## GaAl2BSb4 in Amm2
LDA results
remark: without LO-TO splitting
maximum zone-center phonon frequency (no LO-TO splitting): 490 1/cm